K₂Tl₂Se₃S [Fmm2]
functional: DFT (PBEsol)
volume per atom: 27.7 Å³ per atom

In₃Ga₅P₂As₆ [R3m], external pressure of 1 GPa
functional: DFT (PBEsol)
volume per atom: 23.7 Å³ per atom